[PBEsol on HSE06 geometries] cubic In₂O₃, Br_O, charge +2, spin 1/2, about C1 symmetry: total spin population on the Br atoms = 0.23 electrons, total spin population on the In atoms = 0.01 electrons, total spin population on the O atoms = 0.77 electrons